Formula, System, Functional, Remark, C_Q (e²qQ/h) of ¹⁷O [MHz]
InGaZnO4 quenched into the amorphous state at 3 K ps⁻¹, "O atom (bonded to 1 In and 2 Ga at 1.84 to 2.18 Å), melt-quench model no. 3, without defects", HSE06 on r²SCAN geometries, such values missed their lab check; a learned potential made the glass, 5.65